{"compound": "hcp Ru(0001)/12.3 Si atoms per nm²/hcp Ru(0001) junction", "system": "stack given from the bottom upwards, close-packed rows aligned", "method": "DFT-r2SCAN", "remark": "this method missed its lab check; an idealized interface; the parted faces rebuild; a lower structure may exist", "work of separation (at the weakest cut) [J/m²]": 4.05}
{"compound": "Ta2N", "space_group": "P-31m", "system": "Ni migration by the vacancy mechanism, on Ta's site, paired with a vacancy of Ta", "method": "RPBE on r2SCAN geometries", "remark": "not checked against measurements; activation energies built on it missed their lab check", "migration barrier (within the (001) plane) [eV]": 3.04, "upper bound on the migration barrier (in all three dimensions) [eV]": 3.14}
{"compound": "an SnS-type monolayer of GeSe", "system": "at +1% biaxial strain, in a form with the polar displacement turned along the zigzag axis, on the polar form's lattice", "method": "DFT-r2SCAN", "remark": "not checked against measurements", "energy relative to the polar form [meV per 4-atom cell]": 746.25}
{"compound": "surface reaction SiH3OC(CH3)(CHC(CH3)(O))(ads) → acac(ads) + SiH3(ads) on PtSi(011) with Si termination (lattice parameters b < a < c)", "system": "acac: acetylacetonate", "method": "optB88-vdW//rev-vdW-DF2", "remark": "the same calculation in rev-vdW-DF2 missed its lab check; a lower, chelated state may have been missed; the saddle is mainly another motion than the bond's breaking", "activation barrier from the adsorbed reactant [eV]": 1.14}
{"compound": "adsorbate-free Mo(110)", "system": "surface Mo atom (bonded to 10 Mo, and to N of the adsorbate; 0.1 Å above the adsorbate-free surface's top heavy atom) beside intact adsorbed NMe3, areal coverage of 0.89 per square nanometer", "method": "r2SCAN on r2SCAN+rVV10 geometries", "Bader charge of Mo (ground state) [e]": 0.18, "Bader charge of Mo (with the core hole, counting its charge) [e]": -0.26}
{"compound": "wurtzite AlN", "space_group": "P63mc", "system": "Ta on Al's site", "method": "DD-RSH-CAM", "distance from the Ta atom to its nearest neighbour, N (charge -1) [Å]": 2.07, "displacement of the Ta atom from the lattice site (charge -1) [Å]": 0.25}
{"compound": "bond-breaking step that turns adsorbed AlCl4 into adsorbed AlCl3 plus chlorine adatom on Al/Ir-terminated IrAl(110)", "method": "RPBE//rev-vdW-DF2", "remark": "this method puts whole depositions too far uphill", "reaction energy (each species adsorbed separately) [eV]": -0.47}
{"compound": "third transition state for Y–O bond cleavage in YCl2(H2O)-OY(OH)2(H2O) (Y2O3 cluster model) by HCl in water", "system": "3 further explicit waters, etchant at 1 mol/L, its parts already together, a path on which the metal first binds the new group; at this point: Y-O breaks", "method": "B3LYP-D4/C-PCM", "Y-O distance (bond to the leaving group) [Å]": 3.151, "magnitude of the imaginary frequency [cm-1]": 111}
{"compound": "Cl on the Al site at the coincidence interface between RuAl(110) and Si-terminated 3C-SiC(111)", "system": "solute occupying the most open Al site, one per 1.64 nm², surface cells matched 13:20, rotated by 16.1°, SiC strained 0.8% and -1.3%", "method": "DFT-r2SCAN", "remark": "not checked against measurements; an idealized interface, with no sites tried inside the SiC; the host has moments that may be an artifact", "segregation energy from a substitutional site in bulk RuAl (negative if bound) [eV]": -1.32}
{"compound": "4H-carborundum", "system": "cobalt interstitial (Co_{i}), 4H polytype, charge 0, spin 1/2, about Cs symmetry, nucleus: Si with 4 C at 1.81 to 1.89 Å, 3.79 Å from the atom with the most spin", "method": "DFT-HSE06", "remark": "this charge is never the stable one; the isotropic part lacks core polarization", "isotropic ²⁹Si hyperfine coupling a [MHz]": -24.5, "axial ²⁹Si hyperfine coupling b (A∥ = a + 2b) [MHz]": -2.20}
{"compound": "low-density a-InGaZnO4 (ρ = 4.75 g/cm³)", "system": "O atom (neighbours Ga at 1.81 Å (which has 4 O), In at 2.04 Å (4 O), Zn at 2.40 Å (5 O); 3.43 Å from the defect) at an O vacancy (charge 0; the missing O was bonded to 1 In and 2 Zn; nearest metals In at 2.0 Å, Zn at 2.2 Å, Zn at 2.6 Å, Ga at 3.1 Å and Ga at 3.3 Å)", "method": "r2SCAN with half a core hole", "remark": "such values missed their lab check; a learned potential made the glass; includes a lasting rearrangement of the glass", "shift of the onset of the O K-edge absorption (relative to the same atom without the defect) [eV]": -0.68, "shift of the centroid of the O K-edge absorption (relative to the same atom without the defect) [eV]": -0.33}
{"compound": "α-aluminium oxide", "system": "silicon at the aluminum position (Si_{Al}), charge 0, spin 1/2, about C3 symmetry, nucleus: O with 1 Si at 1.73 Å and 3 Al at 1.88 to 2.10 Å, 1.73 Å from the atom with the most spin, mean of 3 alike", "method": "DFT-HSE06", "remark": "this charge is never the stable one; the sign means little, as η is near 1", "quadrupole coupling eQVzz/h of ¹⁷O [MHz]": -3.00, "field-gradient asymmetry η": 0.91}
{"compound": "an isolated pair of neutral Mn and Co atoms", "system": "lowest electronic state found, head-on collision, by centre-of-mass energy", "method": "scalar-relativistic MP2", "remark": "not checked against measurements", "distance of closest approach (at 100 eV) [Å]": 0.899, "distance of closest approach (at 300 eV) [Å]": 0.703, "distance of closest approach (at 1000 eV) [Å]": 0.515, "distance of closest approach (at 3000 eV) [Å]": 0.3599}
{"compound": "a-SiO2 with 4.1 surface OH sites per nm²", "system": "band of the rock of CH3 bonded to N (mixed with the symmetric N-C stretch of CH3 bonded to N; Si-N stretch of N bonded to two C and Si; the 5th highest in wavenumber of 6 such; one mode per cell) at the reacting site after the step O-H* + SiMe2(NMe2)2 → O-SiMe(NMe2)2* + CH4, 1.5 nm² per periodic cell", "method": "r2SCAN+rVV10", "remark": "not checked against measurements; one small patch, and a learned potential made the glass; the product may have lower forms", "infrared intensity (per cell, field normal to the surface) [km/mol]": 4.3}
{"compound": "amorphous Ga-Zn-O with Ga:Zn = 1:1", "system": "O atom (bonded to 2 Ga and 1 Zn; 3.62 Å from the defect) at an O vacancy holding one H (charge +1; as H on metal; the missing O was bonded to 2 Ga and 1 Zn; nearest metals Zn at 1.9 Å, Ga at 2.1 Å, Ga at 2.2 Å, Ga at 3.2 Å and Zn at 3.2 Å)", "method": "DFT-r2SCAN", "remark": "not checked against measurements; a learned potential made the glass; without the cell's charged background, about 0.2 eV higher per unit of positive charge; with the core hole its sign may differ", "initial-state O 1s binding-energy shift (relative to its element's mean in the defect-free film) [eV]": 0.01, "initial-state O 1s binding-energy shift (relative to the same atom without the defect) [eV]": -0.14}
{"compound": "gaseous Ba(iPr-amd)2", "system": "iPr-amd: N,N'-diisopropylacetamidinato", "method": "PBE0-D3(BJ)", "shortest Ba-N distance (centre to ligand) [Å]": 2.605, "longest Ba-N distance (centre to ligand) [Å]": 2.642, "intrinsic atomic orbital charge on the central Ba [e]": 1.81, "Bader charge on the central Ba [e]": 1.57}
{"compound": "the aqueous cleavage of the Si-O bond of Si(OH)2-O in the ring Si(OH)2O(SiH2O)4 (a cluster model of SiO2) by water", "system": "3 further explicit waters, in pure water, an alternative to the lowest path found, associative path", "method": "r2SCAN-D4/SMD//B3LYP-D4", "remark": "this method missed its lab check", "Gibbs energy barrier at 25 °C (largest rise from the reactants or any minimum reached first) [kJ/mol]": 69.3}
{"compound": "gas-phase dissociation RuMeCl2⁺ → RuMeCl⁺ + Cl", "method": "ωB97M-V//ωB97X-D3(BJ)", "remark": "not checked against measurements; a ground state's spin is unsure", "dissociation energy at 0 K [eV]": 2.55}
{"compound": "wurtzite ZnO doped with In (4.17% of cation sites), charge-compensated by cation vacancies (2.08% of cation sites)", "system": "fully relaxed, single Zn45In2O48 SQS", "method": "DFT-r2SCAN", "remark": "not checked against measurements", "longitudinal sound speed along c at open circuit [km/s]": 5.90}
{"compound": "isolated slab with 6 metal-atom layers built from bulk ferroelectric Pca21 Hf0.5Zr0.5O2 in the (001) orientation", "system": "polar axis c, Hf and Zr in alternate planes, 1×2 cell, with 2 × (OH⁻ added on the positive face and H⁺ added on the negative face), doped with 1 Si for Hf per 53 Å² cell, dopants in the outermost cation layer at the polarization's positive face", "method": "r2SCAN+rVV10", "remark": "not checked against measurements", "solution energy (taking up α-cristobalite and giving off monoclinic HfO2) [eV per Si]": 0.017}
{"compound": "the gas-phase oxidative addition Rh(MeCp) + SiH2Cl2 → Rh(SiH2Cl)(MeCp)Cl", "method": "ωB97X-D3(BJ)", "Hirshfeld charge on the Rh in the first reactant [e]": 0.23, "Si-Cl distance (reacting bond in the second reactant) [Å]": 2.04, "Si-Cl Mayer bond order (reacting bond in the second reactant)": 1.18, "Hirshfeld charge on the Si in the second reactant [e]": 0.35}
{"compound": "one W atom on free-standing graphene with a six-atom hole (one ring) whose 6 rim atoms each carry one H", "method": "rev-vdW-DF2 on r2SCAN+rVV10 geometries", "remark": "the same calculation in r2SCAN+rVV10 missed its lab check; a lower state that displaces an atom of the sheet isn't counted", "binding energy (at its deepest site, against the free atom, positive if bound) [eV]": 1.61, "energy relative to an adatom on the pristine sheet (at its deepest site) [eV]": -0.94}
{"compound": "HfF4(100)", "system": "ligand transfer F* + SiHCl(CH3)2 → Cl* + SiHF(CH3)2, which hands Cl to a top Hf atom (originally bonded to 6 F), 1.52 nm² slab cell", "method": "ωB97M-V//r2SCAN+rVV10", "remark": "r2SCAN+rVV10 missed its lab check on barriers", "activation barrier (from the adsorbed state) [eV]": 0.86, "transition-state energy (relative to the separated reactants) [eV]": -0.20, "reverse barrier (from the adsorbed products) [eV]": 0.89, "overall barrier (largest rise from any state to a later one, desorption included) [eV]": 0.94}
{"compound": "gaseous Ir(CO)", "system": "name: carbonyliridium", "method": "B2GP-PLYP-D3(BJ)//ωB97X-D3(BJ)", "remark": "not checked against measurements", "vertical ionization energy [eV]": 8.80, "adiabatic ionization energy [eV]": 8.76}